{"compound": "Cu3Al", "space_group": "No. 123", "system": "Cd_Al center, 1 of 8 replaced", "method": "GGA-PBE", "a-axis length [Å]": 3.700, "unit cell dimension c [Å]": 3.750, "mean distance between the dopant and its 12 nearest neighbours [Å]": 2.693, "ΔV/V (per-atom volumes) [%]": 1.585}
{"compound": "BiSbSeTe2", "space_group": "No. 160", "method": "rev-vdW-DF2", "a-axis length [Å]": 4.282, "unit cell dimension c [Å]": 30.24}